Calculated properties

Calculations on CO on clean amorphous HfO2 (coverage 0.84 per nm², intact) with r2SCAN+rVV10 (remark: one small patch, and a learned potential made the glass) yield a shortest C_ads–Hf_surf bond distance of 2.48 Å and a largest adsorption-induced change in C-O bond length of -0.003 Å.

With HSE06 at r2SCAN's lattice, we obtain for Zr incorporated on the Y sublattice next to an interstitial H atom in C-type yttrium sesquioxide (charge 0, C1 symmetry, local vibrational mode: the highest of 3) a ν_harm of 1167 1/cm.

Calculations on C incorporated on the Al sublattice next to a missing Al atom in α-aluminum(III) oxide (R-3c) (charge +3, spin 5/2, about C1 symmetry, nucleus: O with 4 Al at 1.87 to 1.98 Å, 9.23 Å from the atom with the most spin) with HSE06 hybrid DFT yield a spin-up minus spin-down p occupation in the atom's PAW sphere of 0.127 electrons.

Calculations on the band of the C-C stretch of C bonded to three C and Mo (mixed with the bend of CH bonded to two C and three Mo; one mode per cell) at the reacting site after the step Pt(MeCp)Me3 → Pt(MeCp)Me2* + Me* on bare Mo(110) (1.1 nm² cell) with GGA-PBEsol (remark: not checked against measurements; other bonds also changed, which the equation doesn't show; the product may have lower forms) yield an IR intensity per cell from the dynamic dipole normal to the surface of 0.4 km/mol.

Calculations on Cd on Si's site in zinc-blende SiGe (F-43m) (an ordered alloy, charge 0, spin 1, about C3v symmetry, nucleus: Si with 4 Ge at 2.38 to 2.41 Å, 2.38 Å from the atom with the most spin, mean of 6 alike) with r2SCAN on HSE06 geometries (remark: the ground state is unsure; probably depends on the cell's size; the isotropic part lacks core polarization) yield an A_iso(²⁹Si) of -2.67 MHz and an anisotropic HF interaction constant b for ²⁹Si (defined by A∥ = a + 2b) of -1.81 MHz.

Calculations on ruthenium monosilicide (Pm-3m) (under a constant hydrostatic tension of 2 GPa, in tension along [111], other stresses relaxed, stress and strain counted from the hydrostatic state) with r2SCAN meta-GGA yield a lowest phonon frequency at 5% tensile strain (small-supercell wavevectors, translational modes excluded, negative if imaginary) of 2.80 THz.

With r2SCAN-D4//ωB97X-D3(BJ), we obtain for the oxidative addition reaction Mo(CH2CHCHCH2)2 + SiH4 → MoH(CH2CHCHCH2)2(SiH3) in the gas phase (remark: the same calculation in ωB97M-V missed its lab check on transition metals' reaction enthalpies; the bond is only partly broken in the product) a Δ_rH(298 K) of -146.6 kJ/mol.

With r2SCAN+rVV10, we obtain for Be-doped rock-salt ZnO (1 Be replacing Zn in 16 formula units) (stress-free, space group R3m, pseudocubic axes a ≤ b ≤ c) (remark: not checked against measurements) a unit-cell edge length a of 4.251 Å, a cell parameter along the b axis of 4.251 Å, a unit-cell dimension c of 4.251 Å, a volume per f.u. of 19.21 Å^3 and a greatest deviation of any interaxial angle from 90° of 0.3 degrees.

With HSE06+D3(BJ), we obtain for S on O's site near the interface of amorphous HfO2 on monolayer MoS2 (6.0 Å into the amorphous HfO2 from interface 1, at a site bonded to 3 Hf, Fermi level at the VBM of monolayer MoS2, against orthorhombic S8 and O2 molecules) (remark: one site in one model; not checked against measurements) a formation energy, charge state +2 of 1.11 eV, a formation energy, charge state +1 of 2.76 eV and a formation energy, charge state 0 of 3.18 eV.

Calculations on the H3PO4-facilitated splitting of the Si–N linkage of Si(OH)3-NHSi(NH2)3 (a molecular model of silicon nitride) by water in aqueous media (3 further explicit waters, etchant at 1 mol/L, associative path) with r2SCAN-D4/SMD//B3LYP-D4 (remark: this method missed its lab check; ωB97M-V's Si-N barriers are far below those from measured etch rates) yield a Gibbs energy of activation at 25 °C taken as the largest increase from the reactants or any preceding minimum of 60.1 kJ/mol and a common logarithm of the transition-state theory (TST) rate per bond per second in 1 molar etchant at 25 °C of 2.3.

With ωB97X-D3(BJ), we obtain for gaseous Sb(NEtMe)2(OH)⁺ (doublet, cation of: bis(ethylmethylamido)(hydroxo)antimony) a shortest Sb–N bond length (central atom to ligand) of 1.951 Å, a center-to-ligand d_max(Sb–N) of 2.221 Å, a Sb–O distance of 1.933 Å, a θ_N-Sb-N of 91 degrees, a smallest angle between Sb–N and Sb–O bonds at the same Sb atom of 87 degrees and a largest angle subtended at Sb by N and O of 95 degrees.

Calculations on the step Ni(CH2CHCH2)2* → Ni(CH2CHCH2)(CH2CHCH)* + H* on H-precovered NiSi(111) (Ni/Si termination, 2.6 H nm⁻²) (1.16 nm² cell) with RPBE//rev-vdW-DF2 (remark: the layer rearranges into a higher form than its reference, and a lower one may exist) yield a forward activation barrier from the adsorbed reactant of 1.04 eV and a transition-state energy referenced to the vapour-phase reactant of 0.37 eV.